Computed values

LC-ωPBE-D3(BJ)/SMD//B3LYP-D4 gives the cleavage of the Ge-H bond in GeH(GeH₃)₂-H (Ge cluster model) by aqueous HF₂⁻ (with 2 extra water molecules treated explicitly, 1 mol L⁻¹ etchant, direct pathway involving no adduct) (remark: this method missed its lab check; the change with temperature is unreliable; ωB97M-V's barriers for Ge and SiGe are far above those from measured etch rates) a log10(k_Eyring/s⁻¹) per bond at 80 °C with 1 mol/L etchant of -8.8.

LAK on r2SCAN geometries gives an O atom (bonded to 3 In and 1 Zn; 3.30 Å from the defect) at an O vacancy (charge 0; the missing O was bonded to 3 In; nearest metals In at 1.5 Å, In at 1.9 Å, In at 2.6 Å, In at 3.0 Å and In at 3.5 Å) in amorphous 10:1:1 indium-gallium-zinc oxide (remark: such values missed their lab check; a learned potential made the glass) an oxygen-17 quadrupolar coupling C_Q of -2.48 MHz.

scalar-relativistic r2SCAN gives an isolated system of one neutral fluorine atom and one neutral copper atom (state: lowest found, energy reference: free atoms) (remark: not checked against measurements) an interaction energy at a separation of 1 Å of 29.17 eV, an interaction energy at a separation of 1.1 Å of 14.64 eV, an interaction energy at a separation of 1.2 Å of 5.938 eV, an interaction energy at a separation of 1.3 Å of 0.885 eV, an interaction energy at a separation of 1.4 Å of -1.935 eV and an interaction energy at a separation of 1.5 Å of -3.411 eV.

transition-state theory on rev-vdW-DF2//r2SCAN+rVV10 gives the reaction [C4H7O2]* + Ru(tmm)(CO)3 → [C4H7O2]Ru(tmm)(CO)2* + CO (Ru(tmm)(CO)3 = tricarbonyl(trimethylenemethane)ruthenium) at a full inhibitor layer of butanoic acid (bound by nPrCOOH + NH2* → C4H7O2* + NH3; 4.3 per nm²), less one molecule per cell, on amorphous Si₃N₄ with surface densities of 4.3 NH₂ and 4.3 NH per nm² (at a gas pressure of 10 Pa, in a 1.16 nm² simulation cell) (remark: not checked against measurements; an unconfirmed saddle; its edge-sharing tetrahedra may be unusually reactive; one patch of a glass that a learned potential made; the slab has a lower form; with estimated vibrations) a log10 of the net rate per site in s⁻¹ at 150 °C, ignoring competing reactions of -20.8, a log10 of the net rate per site in s⁻¹ at 250 °C, ignoring competing reactions of -16.8 and a log10 of the net rate per site in s⁻¹ at 350 °C, ignoring competing reactions of -14.2.

PBEsol (partly with r2SCAN force constants) + T-matrix and Boltzmann transport gives a B substitutional on Al (BAl) in AlAs (aluminium arsenide) (neutral point defects, number density 1·10²⁰ cm⁻³) (remark: the same calculation in r2SCAN missed its lab check) an average phonon-defect scattering rate at 0.5 THz due to force-constant changes only of 0.010 ns⁻¹, an average phonon-defect scattering rate at 1 THz due to force-constant changes only of 0.19 ns⁻¹, an average phonon-defect scattering rate at 1.5 THz due to force-constant changes only of 1.5 ns⁻¹, an average phonon-defect scattering rate at 2 THz due to force-constant changes only of 9.8 ns⁻¹, an average phonon-defect scattering rate at 3 THz due to force-constant changes only of 77 ns⁻¹ and an average phonon-defect scattering rate at 4 THz due to force-constant changes only of 84 ns⁻¹.

r2SCAN+rVV10//rev-vdW-DF2 gives the reaction Ti(NH)I₄* + H* → Ti(NH)I₃* + HI* on the N/Ti-terminated TiN(100) surface (remark: the same calculation in rev-vdW-DF2 missed its lab check; the barrier may be too low, as DFT didn't follow the whole path) a transition-state energy relative to the separately adsorbed reactants of 1.47 eV.

RPBE//rev-vdW-DF2 gives cyclo[CCCH(O)CHCH]_ad → CCHCHCH(C)O_ad on the (211) surface of Ir an activation energy (Ea) relative to the adsorbed reactant state of 0.89 eV.

transition-state theory on r2SCAN+rVV10 predicts that the reaction Cl* + BuSH → SBu* + HCl (BuSH = butanethiol) on Si(100)-2×1:Cl, with a single Cl on every dimer atom (at a gas pressure of 10 Pa, in a 1.18 nm² simulation cell) (remark: this method missed its lab check on sticking probabilities; the saddle covers only part of the step) has an activation energy of the reaction from the adsorbed state, from the local Arrhenius slope at 250 °C of 0.74 eV, a log10 of the forward prefactor in s⁻¹ at 250 °C, with the adsorbed state as the initial state of 10.8, a log10 of the rate constant from the adsorbed state in s⁻¹ at 250 °C of 3.7, a decadic logarithm of the reverse reaction rate constant, k in s⁻¹, at 250 °C of 9.3 and a lg of the reactive collision probability at the surface at 250 °C of -10.3.

RPBE//rev-vdW-DF2 predicts that SiF₂(a) → SiF(a) + F(a) on the Mo(110) surface with a preadsorbed silicon density of 14.3 atoms/nm² (lateral cell area: 1.12 nm²) (remark: not checked against measurements) has a reaction energy relative to isolated adsorbed species, without coadsorbate interactions of 0.11 eV.

r2SCAN on r2SCAN+rVV10 geometries predicts that an F atom (in F6Mo; bonded to Mo; one of 3 alike) of reacted MoF6 (turned into F6MoO (with O from the slab, on In and Zn)) on amorphous InGaZnO₄ with 6.9 OH groups/nm² (surface concentration Γ = 0.86 nm⁻²) (remark: one small patch, and a learned potential made the glass; the surface is metastable, as it has a lower form; other products may be lower; less sure, as electrons probably drifted into a level that the hole pulls down) has a Bader charge of F with the core hole (hole charge included) of 0.06 e and an adsorbate Bader electron gain in the core-hole state (overstates charge transfer) of 0.28.

r2SCAN meta-GGA gives interstitial Ga in theta-Al2O3 (space group C2/m) (in the lowest form on its migration path) (remark: a rival form or path lies close; not checked against measurements) an algebraically smallest eigenvalue of Pij, the elastic dipole tensor, in the +1 charge state with EF at the valence-band edge (positive if the crystal expands) of 14.7 eV, an intermediate principal double-force moment of the defect (elastic dipole, positive = expansive), charge +1, Fermi level at the top of the valence band of 25.2 eV and a maximum eigenvalue of the elastic dipole tensor Pij for q = +1 and EF = E_VBM (positive = expansive) of 40.9 eV.

r2SCAN+rVV10 on r2SCAN geometries gives one impact of a neutral 5 eV H atom on rearranged form of amorphous SiO2 with F (incident along the normal, on a line that passes 0.56 Å from F 1.4 Å below the top and 0.92 Å from Si 2.3 Å below the top, slab at 0 K, at the moment of the greatest force on the projectile) (remark: not checked against measurements; one trajectory, not a mean; a learned potential made the glass) a potential energy relative to the slab at rest and the projectile at infinity of 3.64 eV.

scalar-relativistic r2SCAN predicts that an isolated system of one neutral strontium atom and one neutral lutetium atom (lowest electronic state located, positive if the negative end points away from Lu) has a permanent dipole moment (PDM) at R = 0.8 Å of -2.30 D, a permanent dipole moment (PDM) at R = 0.9 Å of -1.63 D, a permanent dipole moment (PDM) at R = 1 Å of -0.88 D, a permanent dipole moment (PDM) at R = 1.1 Å of -0.23 D, a permanent dipole moment (PDM) at R = 1.2 Å of -0.27 D and a permanent dipole moment (PDM) at R = 1.3 Å of -0.59 D.

r2SCAN meta-GGA gives wurtzite AlN co-doped with Mg (16.7% of cation sites) and Hf (16.7% of cation sites) (fully relaxed, one Al₃₂Mg₈Hf₈N₄₈ SQS, lowest unconstrained polarization switching pathway found for 48 f.u.) (remark: not checked against measurements) a ΔEsw (switching barrier) of 60.8 meV per formula unit.

r2SCAN+rVV10 + SOC predicts that the Al adatom defect in free-standing monolayer InSe (remark: a shallow level, mostly set by the cell's size; depends on the cell's size; the same atoms are lower as another defect; such values missed their lab check) has a (+/0) CTL above the VBM of 1.69 eV, a (+/0) CTL below the CBM of 0.36 eV and a (+1/0) charge transition level relative to the vacuum level of -4.55 eV.

DFT (PBEsol) predicts that Hf₀.₅Zr₀.₅O₂ with niobium on 12.5% of its cation sites and charge-compensating vacancies on 3.12% of its cation sites, in the polar orthorhombic Pca2_1 phase (zero stress, single Zr₁₄Hf₁₃Nb₄O₆₄ SQS, homogeneous polarization switching via Pbcm, O ions crossing the cation planes) (remark: the same calculation in r2SCAN+rVV10 missed its lab check; real films switch at far lower fields) has an intrinsic coercive field for forward switching, from the steepest slope of the energy path of 17.5 MV/cm and a homogeneous-switching coercive field from the path's steepest slope, backward of 19.3 MV/cm.